formula	case	functional	remark	result
Cl guest atoms at the symmetric (11-21)[1-100] tilt boundary of hcp Ru	substituting for Ru, 4.77 solute atoms per nm²	r²SCAN	the solute changed the boundary's structure	nearest-neighbour Cl–Ru spacing (minimum) 2.28 Å; q_Bader(Cl solute) -0.50 e; GB expansion along the plane normal, referenced to the clean GB 0.04 Å
chlorine incorporated on the ruthenium sublattice at the Σ5 (310) symmetric tilt grain boundary about [001] in CsCl-type RuAl	3.55 solute atoms per nm²	r²SCAN	-	nearest-neighbour Cl–Ru spacing (minimum) 2.48 Å; nearest-neighbour Cl–Al spacing (minimum) 2.50 Å; nearest-neighbor Cl-Cl distance (shortest) 2.98 Å; q_Bader(Cl solute) -0.80 e; GB expansion along the plane normal, referenced to the clean GB 0.23 Å